TiAlTlSiO6 [I41/a, No. 88] by r2SCAN+U => volume 16.1 Å³ per atom
Ca3GeSe4 [R-3m, No. 166], (01-15) surface plane by r2SCAN+rVV10 => surface energy 0.52 J/m²
AgCa2O3 [P-1, No. 2] by r2SCAN => density 4.80 g/cm³, energy above competing phases 33 meV/atom, cohesive energy 4.79 eV/atom
NbHfC2 [I41/amd, No. 141] by r2SCAN => bulk modulus 280 GPa